Task: estimate the a mean-field microkinetic model on rev-vdW-DF2 (worse than guessing on published processes) result for thermal ALD of Mo on Mo(110) from Mo(CH2CHCH2)4, then O2 (doses: 10 Pa for 2 s then 100 Pa for 10 s, with 5 s purges) (remark: this model missed its lab check; the precursor already loosens a ligand as it lands; the model has no sink for the precursor's carbon, so any that stays limits growth; saturation is unsure, as dense layers rebuild the surface; no growth of Mo, with solid MoO2 favoured; that may be false, as this functional puts deposition too far uphill).
Answer: net Mo growth per cycle (100 °C) 0.00 atoms/nm², net Mo growth per cycle (200 °C) 0.00 atoms/nm² and net Mo growth per cycle (300 °C) 0.00 atoms/nm²

Task: estimate the a mean-field microkinetic model on RPBE//rev-vdW-DF2 (worse than guessing on published processes) result for Mo3Si-on-Mo3Si(110) thermal ALD (Si-terminated starting surface, MoCl5 pulse then SiH3Cl pulse) (doses: 10 Pa for 2 s then 100 Pa for 10 s, with 5 s purges) (remark: this model missed its lab check; some by-products' volatility is assumed; no growth of Mo3Si; that may be false, as this functional puts deposition too far uphill).
Answer: net Mo growth per cycle (100 °C) 0.056 atoms/nm² and net Si growth per cycle (100 °C) 0.11 atoms/nm²

Task: estimate the a mean-field microkinetic model on r2SCAN+rVV10//rev-vdW-DF2 (worse than guessing on published processes) result for thermal ALD of MoSi2 on the Si-terminated (112) face of MoSi2 in its tetragonal structure (MoI4 pulse then SiH3CH3 pulse) (doses: 10 Pa for 2 s then 100 Pa for 10 s, with 5 s purges) (remark: this model missed its lab check; growth from the precursor alone may be false; saturation is unsure, as dense layers rebuild the surface; self-limited growth, with solid C favoured; the amount may depend on the film's assumed reach).
Answer: net Mo growth per cycle (400 °C) 18 atoms/nm² and net Si growth per cycle (400 °C) 36 atoms/nm²